Simulation summary

According to RPBE//rev-vdW-DF2, OOH(ads) on Rh(111) (1.9 CH3C5H4/nm² preadsorbed) (surface cell area 1.57 nm²) (remark: the same calculation in rev-vdW-DF2 missed its lab check on clean surfaces; an adsorbed state may be short-lived) has a formation energy (against H2O(g) and H2(g)) of 3.63 eV.

At the r2SCAN+rVV10//rev-vdW-DF2 level, c-CCCH2CH2CHCHCH2CH2/Ir(100) (remark: the same calculation in rev-vdW-DF2 missed its lab check) shows a formation energy (against CH4(g) and H2(g)) of 6.18 eV.

According to RPBE//rev-vdW-DF2, atomic O adsorbed on Ru(0001) precovered with 2.9 PF3 per nm² (1.02 nm² cell) (remark: the same calculation in rev-vdW-DF2 missed its lab check on clean surfaces) has a formation energy (against H2O(g) and H2(g)) of -0.05 eV and a change in adsorption energy from the clean surface (positive if weaker) of 0.13 eV.

According to r2SCAN, an O vacancy near the interface of SiO2 on 4H-SiC(1-100) (1.3 Å into the amorphous SiO2 from interface 1, at a site bonded to 2 Si, Fermi level at the VBM of 4H-SiC, against O2 molecules) (remark: one site in one model; not checked against measurements) has a formation energy (charge 0) of 5.11 eV.